Simulation summary

According to r²SCAN+rVV10, an unsupported 6-cation-layer (100) slab cleaved from ferroelectric o-ZrO2 (Pca21) (polar along c, 1×2 lateral cell, bare faces, Nb–N co-doping (1 Nb for Zr, 1 N for O) per 51 Å², at the first subsurface cation layer) (remark: not checked against measurements) has an E_sol(Nb), monoclinic NbON consumed, monoclinic ZrO2 released of 0.366 eV per Nb and a Δ(E_vac,near − E_vac,far) on doping (faces near to and far from the dopants) of -0.15 eV.